Calculated properties

formula & system & functional & remark & energy of the initial state relative to the neutral passivated site alone and a hole at the valence edge of Ge [eV] \\
\hline
germanium dangling bond back-bonded to three germanium atoms near the interface of Al2O3 with Ge(001) & 0.7 Å into the Ge from interface 1, the upper (001) face of Ge against Al2O3, total charge +1, reaction: Ge-H → bare Ge + H in a nearby bond & HISS & one path at one site in one model; the bonds that change differ from those named; an end point may not be fully relaxed; the path dips below its start; not checked against measurements & 0.36 \\